[DFT-HSE06] PbMg2S3(11-20) surface in P-3m1, No. 164, 5.7 Å film: ionisation energy = 4.82 eV
[DFT-r2SCAN] Cd2STe(11-20) surface in R3m, No. 160, 8.7 Å film: ionisation energy = 5.80 eV